First-principles data

At the PBEsol level, orthorhombic Bi3AsSe3O4 [#38] (remark: doubtful: the cell and its end members may not have kept one structure) shows an E_mix (ref. Bi4Se3O4 and As4Se3O4, both Amm2) of -12.49 meV atom⁻¹.